At the r2SCAN+rVV10 level, Li₃Ca₃Bi₂Sb (P-62m, #189) shows an electron effective mass m* of 0.27 m_0.
According to r2SCAN+rVV10, CsK₂ZrCl₈ (P2/m, #10) has an electron effective mass m* of 0.21 m_0.
According to r2SCAN+U, Ca2CoTiO6 (P21/c) has an electron effective mass m* of 2.80 m_0.
According to r2SCAN+rVV10, K2AgSb (Cmcm) has an electron effective mass m* of 0.41 m_0.
According to r2SCAN+rVV10, C₃F₄ (Pbcn, #60) has an electron effective mass m* of 0.68 m_0.
At the r2SCAN meta-GGA level, La₃Zn₃Ge₂SbO₁₄ (P321, #150) shows an electron effective mass m* of 0.48 m_0.
At the r2SCAN meta-GGA level, ZnAu₂F₁₂ (C2/c, #15) shows an electron effective mass m* of 4.80 m_0.
At the r2SCAN+rVV10 level, C₂H₆N₃O₄PS (Cc, #9) shows an electron effective mass m* of 4.60 m_0.
According to r2SCAN+U, Ra₂ScWO₆ (R-3m, #166) has an electron effective mass m* of 0.95 m_0.
At the r2SCAN meta-GGA level, PbCuF6 (P-1) shows an electron effective mass m* of 1.70 m_0.
At the r2SCAN meta-GGA level, CaLaON (Pbcm, #57) shows an electron effective mass m* of 0.66 m_0.
At the r2SCAN meta-GGA level, Ac2AuP2O (C2/m) shows an electron effective mass m* of 0.28 m_0.
At the r2SCAN meta-GGA level, CsK2InO3 (C2/m) shows an electron effective mass m* of 0.45 m_0.
At the r2SCAN+rVV10 level, ZnTc₂O₈ (P-3m1, #164) shows an electron effective mass m* of 4.70 m_0.
According to r2SCAN+U+rVV10, K3NaFeCl6 (C2/m) has an electron effective mass m* of 27.00 m_0.
At the r2SCAN meta-GGA level, BaP6N12H4 (Fmm2) shows an electron effective mass m* of 0.86 m_0.